Calculated properties

substitutional C on an O site with added H near the amorphous HfO2/amorphous InGaZnO4 interface, at a depth of 1.0 Å in amorphous InGaZnO4 from interface 2
functional: HISS
remark: one site in one model; one charge is only metastable; the glass itself may hold the carrier; the passivant doesn't stay bonded at the defect; includes a wider rearrangement of the stack; an unsure charge correction; the same calculation in HSE06 missed its lab check
transition level above valence band of amorphous InGaZnO4 (+7/+6): 4.54 eV
transition level above valence band of amorphous InGaZnO4 (+5/-1): 3.71 eV

clean (010) surface of β-Ga2O3, surface Ga atom (bonded to 2 O, and to 2 F of the adsorbate; 0.2 Å below the adsorbate-free surface's top heavy atom) beside reacted NF3 (split into NO (with O from the slab, with no bond to the surface) and 3 × F (on Ga)), adsorbed at a surface density of 0.73 × 10¹⁴ per cm²
functional: r²SCAN ΔSCF on r²SCAN+rVV10 geometries
remark: its lab check passed, but had no case like this; the surface is metastable, as it has a lower form; its calibration, in a metal, may not carry over; other products may be lower
core-level Ga 2p3/2 binding energy (from the vacuum level of the adsorbate-free surface, calibrated to one measured line): 1124.39 eV

SiHCl3* → SiCl3* + H* on Ni/Si-terminated NiSi(111) with 0.6 iPr-dad per nm², 1.54 nm² cell, iPr-dad: 1,4-diisopropyl-1,4-diazabutadiene
functional: RPBE//rev-vdW-DF2
remark: the reactant is unbound in this method, so this means little
activation barrier from the adsorbed reactant: 0.47 eV

F-covered anatase TiO2(101) surface with 5.2 nm⁻² terminal and 5.2 nm⁻² bridging F, O atom (bonded to H and C; donating an H bond to F) of intact adsorbed acetic acid, adsorbed at a surface density of 0.86 × 10¹⁴ per cm²
functional: HSE06 ΔSCF on r²SCAN+rVV10 geometries
remark: its lab check passed, but had no case like this
core-level O 1s binding energy (from the vacuum level of the adsorbate-free surface, calibrated to one measured line): 540.73 eV
core-level O 1s binding-energy shift (relative to the substrate's own line): 3.20 eV

the reaction H2* → 2 H* on Al-terminated Al3Ta(110) precovered with 8.6 Cl per nm², 1.4 nm² cell
functional: harmonic transition-state theory on r²SCAN+rVV10//rev-vdW-DF2
remark: the same calculation in rev-vdW-DF2 missed its lab check on clean surfaces' barriers; the layer has a lower arrangement that the search missed; the surface itself rearranges; may include a further rebuilding of the surface; the saddle is mainly another motion than the bond's breaking
log10 of the reaction probability per collision from the gas (300 °C, if the layer doesn't block it): -7.5

copper in Fm-3m, Mn_Cu–Cl_Cu defect pair, supercell of 108 sites, pair distance 2.45 Å, ideal sites 2.53 Å apart, 4 shared host neighbours
functional: RPBE on rescaled r²SCAN geometries
remark: the same calculation in r2SCAN missed its lab check on indium's pairs in Cu and Ag
binding energy (positive if they attract): 0.069 eV

trifluoroacetylacetone (enol) adsorbed on bare monoclinic HfO2(-111), undissociated, 0.76 molecules/nm²
functional: r²SCAN+rVV10
remark: at best metastable, as a reacted form is lower in r2SCAN+rVV10
net Bader charge on the adsorbate: -0.17 e
vacuum level shift on adsorption: -0.30 eV

O/Ru(0001) at θ = 1/4 ML, hcp hollow sites, (2×2), band of the C-C stretch of CH bonded to two C and Ru (the 3rd highest in wavenumber of 3 such; 3 modes per cell) at the reacting site after the step RuCp2 → C10H9Ru* + H* (RuCp2 dissociates at a C-H bond of a ring), in-plane cell area of 1.0 nm²
functional: GGA-PBEsol
remark: not checked against measurements; the product may have lower forms
infrared intensity (per cell, field normal to the surface): 5.4 km/mol

reactant complex of the gas-phase abstraction Ti(CH3CH(CH3)O)4 + OH → Ti(CH3CH(CH2)O)(CH3CH(CH3)O)3 + H2O, S = 1/2
functional: ωB97M-V//ωB97X-D3(BJ)
remark: not checked against measurements
enthalpy at 298 K relative to the separated reactants: -73.6 kJ/mol

amorphous SiO2 with 4.1 OH per nm², surface O atom (bonded to Si, and to B of the adsorbate; 0.5 Å below the adsorbate-free surface's top heavy atom; one of 2 alike) beside the adsorbed product of the step O-H* + O-B(OH)2* → (O)2B(OH)* + H2O (earlier: BCl3 binds at O-H and loses Cl as HCl, then H2O replaces the grafted group's Cl with OH, releasing HCl (twice)), coverage 0.69 per nm²
functional: r²SCAN+rVV10
remark: one small patch, and a learned potential made the glass; the surface is metastable, as it has a lower form; the product may have lower forms
bond length O-Si: 1.62 Å
bond length O-B (to the adsorbate): 1.37 Å

gaseous [NbF5]2, name: niobium pentafluoride dimer
functional: G0W0@ωB97X-D3(BJ)//ωB97X-D3(BJ)
remark: not checked against measurements
binding energy of occupied level 13 (counted from the highest, with levels of like energy grouped): 37.2 eV
binding energy of occupied level 14 (counted from the highest, with levels of like energy grouped): 38.1 eV

near-interface O vacancy in HfO2/SiO2/strained Si0.5Ge0.5(001) (in-plane lattice constant of Si), 0.3 Å into the Si0.5Ge0.5 from interface 1, the upper (001) face of Si0.5Ge0.5 against SiO2, total charge 0, reaction: Si-Si + HF → Si-F + H-Si
functional: RPBE
remark: one path at one site in one model; an end point may not be fully relaxed; more than one step, with one saddle converged; not checked against measurements
reverse barrier: 1.66 eV

elementary step Hf(NH2)Br3* → Hf(NH)Br3* + H* at the Hf/N-terminated (100) surface of HfN
functional: optB88-vdW//rev-vdW-DF2
remark: this method puts whole depositions too far uphill
reaction energy (each species adsorbed separately): -0.40 eV

B-doped Σ11(332)[1-10] symmetric tilt grain boundary in bcc W, interstitial solute, 1.06×10¹⁴ atoms/cm²
functional: r²SCAN + Landauer transport
remark: this method missed its lab check on pure metals' clean boundaries; the functionals differ widely on the added resistance; may not be converged
specific resistance added to the clean boundary's: -0.090 fΩ m²
specific resistance: 1.65 fΩ m²
mean electron reflection probability: 58.1 %
Landauer conductance per area: 0.3519 ×10¹⁵ S/m²

a-GaZnO (Ga:Zn = 1:5), Zn atom (bonded to 5 O; to 4 O without the defect; 2.95 Å from the defect) at an O vacancy holding two H (charge +2; as one H on metal and a hydroxyl; the missing O was bonded to 1 Ga and 3 Zn; nearest metals Ga at 1.7 Å, Zn at 2.1 Å, Zn at 2.1 Å, Zn at 2.3 Å and Zn at 3.4 Å)
functional: LAK on r²SCAN geometries
remark: such values missed their lab check; a learned potential made the glass
quadrupole coupling C_Q of ⁶⁷Zn: 23.0 MHz

hydrogenated a-SiC containing 42 atom % H (Si40C44H60 supercell), reaction Si-C + HCl → Si-Cl + H-C of one molecule with one Si-C bond, at one 1.9 Å bond chosen for a low-lying TS, where the attacked Si has 4 C neighbors and the leaving C has 4 Si, at 84°, 104° and 136° to the bond
functional: r²SCAN+rVV10
remark: the glass is a bond-switching model; the highest of 2 saddles
theoretical gap of the cell at Γ (at the transition state): 2.51 eV